Computed values

Formula  Symmetry  Theory  B<sub>0</sub> [GPa]
TiGe3C4  R3m  PBEsol  178
orthorhombic FeSeS  Pmn2<sub>1</sub>, no. 31  PBEsol  154